DFT results

At the WC level, the Hf_La defect in LaLiOS [P4/nmm, tetragonal] (with 12.5% hafnium) shows a net spin moment of the cell of 1 μB and a largest spin moment on one atom of 0.494 μB.
According to r2SCAN, the neutral V_P defect (next to 3 Ca and 6 Li) in LiCaP [P31m, trigonal] (27 atoms per supercell) has a net spin moment of the cell of 1 μB and a largest spin moment on one atom of 0.036 μB.
At the TPSS level, the neutral Taᵢ defect in KTaO₃ [Pm3̄m, cubic] (40 atoms per supercell) (remark: doubtful: the moment doesn't fit the electron count, so bands are partly filled on this k-mesh) shows a net spin moment of the cell of 1.962 μB and a largest spin moment on one atom of 1.084 μB.
According to PBEsol, the Cd_Al defect (site 3 of 4) in kyanite (Al₂SiO₅) (site fraction 1/8) has a net spin moment of the cell of 0.994 μB and a largest spin moment on one atom of 0.187 μB.